* hexagonal ZnSe: DFT (PBEsol) theoretical band gap 1.28 eV; vs measured: band gap = 2.8 eV (wurtzite, 300 K, direct)
* TiAg2Au (Fmmm): EAM (force field) (remark: doubtful: the cell and its end members may not have kept one structure) alloy formation enthalpy from the I4/mmm parent compounds TiAu$_3$ and TiAg$_3$ -13.06 meV per atom
* MnSeF (P3m1), +0.75% shear, axes [11$\bar{2}$0] and [1$\bar{1}$00]: DFT (r2SCAN) magnetic moment per atom 1.33 μB per atom
* B$_3$N$_2$P (I$\bar{4}$m2), under biaxial strain of +0.75% in the (110) plane: GFN1-xTB (tight binding) volume per atom 7.9 A^3/atom
* Li$_3$PSe$_4$ (P$\bar{4}$3m): DFT (PBEsol) reciprocal of the direction-averaged inverse hole effective mass 1.658 m₀, shear modulus (VRH average) 4.43 GPa, polycrystalline Young's modulus (Hill) 11.47 GPa, C$_{11}$ 21.27 GPa, C$_{12}$ 3.27 GPa
* L12 MnNi$_3$, uniaxial strain ε = +1% along [110]: HSE12s (remark: doubtful: the cell isn't fully relaxed) density of states N(E) averaged over approximately E$_F$ ± 0.2 eV 0.352 states/eV per atom, spin polarization ratio near the Fermi energy -32.29 %, largest on-site spin moment 4.386 μ_B, strain energy E$_s$ -89.28 meV per atom, σ$_{uniaxial}$ (tensile > 0) -6.155 GPa; vs measured: unstrained MnNi3 (Pm-3m): ordered moment = 3.18 μB (for Mn, ordered alloy, average Mn moment)
* TiMoSi$_2$ (C2/m): optB86b-vdW volume per atom 14.5 A^3/atom
* BaSr$_3$Ga$_4$In$_4$ (Pm): DFT (r2SCAN) mean distance between the Ga site and its first-shell neighbors 2.838 angstrom